formula, symmetry, case, theory, result, experiment
K4CdAs2, R-3m, -, optB88-vdW, computed min. direct gap 0.673 eV, -
orthorhombic Li4K2PSb, #25, -, DFT (PBEsol), mean atomic volume 24.1 Å3/atom, -
monoclinic ZnCd2MgSSe3, #6, -, DFT (PBEsol), E_f -0.75 eV per atom, -
B2NP, P-4m2, "+2.4% biaxial strain in the (001) plane, other dimensions held", rev-vdW-DF2, directionally averaged hole effective mass (harmonic mean) 0.312 mₑ, -
rhombohedral ZnCd4STe4, #160, -, r2SCAN+SOC, computed band-gap energy 0.51 eV, -
CuInSn, F-43m, -, r2SCAN-L, N(E) within ~0.2 eV of EF 0.372 states/eV per atom; average electron speed at the Fermi level 11.39 10⁵ m/s, -
monoclinic SnBr2, #12, +1.5% strain applied along the [100] axis, r2SCAN+rVV10, cell parameter a 13.35 angstrom; b 4.250 angstrom; unit-cell edge length c 9.942 angstrom; ρ 4.922 g/cc; nearest-neighbor distance averaged over all atoms 2.886 angstrom; minimum first-shell distance around Sn 2.797 angstrom, unstrained SnBr2 (Pnma): density = 4.923 g/cm³
Cs2La2SSe3, P3m1, -, DFT (PBEsol), computed min. direct gap 2.366 eV, -
rhombohedral Zn2Hg2BeS5, #160, -, PET-MAD-S 1.6 (machine-learned potential), C44 22.64 GPa; VRH Poisson's ratio 0.338; aggregate compressional wave velocity VP 4.248 km s⁻¹; transverse elastic wave velocity in the polycrystal 2.102 km s⁻¹; Debye temperature from elastic constants 255.1 K, -
orthorhombic VTi3Zr2O2, #44, -3.6% strain applied along the [010] axis, PBEsol+DMFT, largest persistent d-electron local moment in the paramagnet 0.351 μ_B; largest equal-time local magnetic moment of any d shell 1.938 μ_B; quasiparticle mass renormalisation 1.230, -
monoclinic Cd2PbRb2Te4, #12, -, DFT (PBEsol), computed min. direct gap 1.408 eV, -
InBPSb, Pmm2, -, DFT (LDA), mean atomic volume 20.1 Å3/atom, -